Simulation summary

| crystal | space group | theory | result |
|---|---|---|---|
| TaPd2Se3 | P2_1/m | r2SCAN+rVV10 | interband ε2 averaged over 800–2500 nm 12 |
| RbAgUSe3 | Cmcm | r2SCAN+rVV10 | magnitude of ms(U) with SOC 1.92 Bohr magnetons; net μ_spin (SOC) 1.89 μB per formula unit |
| TlIn3Br8 | C2/m | r2SCAN+rVV10 | principal component of the electric field gradient at the thallium site -10.2 ×10²¹ V/m²; Tl-site field-gradient asymmetry parameter 0.19 |
| CeNi9Si2 | I4_1/amd | r2SCAN | energy width ΔE of the hyperbolic window 0.00 eV; interband ε2 averaged over 800–2500 nm 65 |
| MnH10As4O16 | P-1 | r2SCAN+U+rVV10 | magnetic moment per atom 0.00 μB per atom |
| Sr2RhSn8 | P4/mmm | r2SCAN | average Sr Bader charge 1.29 e; average Rh Bader charge -0.85 e; average Sn Bader charge -0.22 e |
| Ag2Cr3TaS8 | Pmna | r2SCAN | me* along b 0.47 m_e; electron effective mass along [100] 0.64 m_e; electron effective mass me* along the c direction 1.9 m_e |
| Sc4AsSeS2 | P2/m | r2SCAN | elastic constant C11 174 GPa; elastic constant C12 51.3 GPa; elastic constant C13 67.0 GPa; elastic constant C22 171 GPa; elastic constant C23 66.7 GPa; elastic constant C33 150 GPa |
| Rb2LaF6 | P-62m | r2SCAN | interband imaginary permittivity ε″ at 0.5 eV 11; interband imaginary permittivity ε″ at 0.75 eV 2.2; interband imaginary permittivity ε″ at 1 eV 0.79; interband imaginary permittivity ε″ at 1.25 eV 0.17; interband imaginary permittivity ε″ at 1.5 eV 0.06; interband imaginary permittivity ε″ at 2 eV 0.14 |
| YTiSbO6 | P312 | r2SCAN | average Bader volume per Y atom 12.9 Å3; average Bader volume per Ti atom 6.8 Å3; average Bader volume per Sb atom 8.8 Å3; average Bader volume per O atom 14.0 Å3 |
| La2Sn3Bi3 | Pmmm | r2SCAN+rVV10 | elastic constant C44 14.5 GPa; elastic constant C55 24.5 GPa; elastic constant C66 32.3 GPa |
| AgNi2S4 | Fd-3m | r2SCAN | density of states at the Fermi level 0.38 per eV per atom |
| CuAlF6 | R-3 | r2SCAN shifted to the HSE06 gap | n(0) 1.65; optical permittivity ε_opt 2.72; n at 589 nm 1.71; Δn (long-wavelength limit) 0.018; 589 nm birefringence 0.023; Abbe number Vd 14 |
| V3MoRh4 | Pmma | r2SCAN | atomic volume 13.8 Å3/atom |
| Sc4Ni2RhAu | R-3m | r2SCAN | real relative permittivity (n² − k²) at 633 nm -2.7; optical dielectric constant (imaginary part, 633 nm) 7.8 |
| Sc6Pd2S | P21/c | r2SCAN | ωp 1.58 eV; vF,rms 1.45 ×10⁵ m/s; resistivity–mean free path product (ρλ) 31.5 ×10⁻¹⁶ Ω m²; smallest principal plasma frequency 1.41 eV; largest intraband plasma frequency 1.71 eV; ρλ product along the best axis 27.5 ×10⁻¹⁶ Ω m² |
| C9H13ClN2O2 | P-1 | r2SCAN+rVV10 | principal component of the electric field gradient at the chlorine site -1.74 ×10²¹ V/m²; Cl-site field-gradient asymmetry parameter 0.69; magnitude of CQ(Cl) 3.43 MHz; highest Cl NQR frequency 1.85 MHz |
| CsBaCr3F12 | C2/c | r2SCAN+U | cesium 5p occupation number per atom 6.0; centre of gravity of the occupied Cs 5p states with respect to the top of the valence band -5.97 eV; barium 5p occupation number per atom 6.0; centre of gravity of the occupied Ba 5p states with respect to the top of the valence band -10.27 eV; chromium 3d occupation number per atom 3.8; centre of gravity of the occupied Cr 3d states with respect to the top of the valence band -2.23 eV |
| C12H14N6Ni | P-1 | r2SCAN+rVV10 | principal component of the electric field gradient at the nickel site -5.77 ×10²¹ V/m²; Ni-site field-gradient asymmetry parameter 0.11; magnitude of CQ(Ni) 22.6 MHz; highest Ni NQR frequency 11.3 MHz |
| SrPt6Au6 | Immm | r2SCAN | average Sr Bader charge 1.50 e; average Pt Bader charge -0.19 e; average Au Bader charge -0.06 e |
| RbTa(PO4)2 | C2/m | HSE06 | calculated band gap 5.09 eV |
| Sr3Rh2O6 | R-3c | r2SCAN shifted to the HSE06 gap | real part of the refractive index at 589 nm with the electric field perpendicular to c 2.23; refractive index along the c axis at 589 nm 2.72 |
| KAs | P2_12_12_1 | r2SCAN+rVV10 | electron effective mass along [100] 0.27 m_e; electron effective mass me* along the c direction 0.71 m_e; me* along b 1.5 m_e |
| La2GdMg3Pt2Au | Amm2 | r2SCAN | average La Bader charge 1.36 e; average Gd Bader charge 1.47 e; average Mg Bader charge 1.36 e; average Pt Bader charge -2.55 e; average Au Bader charge -3.18 e |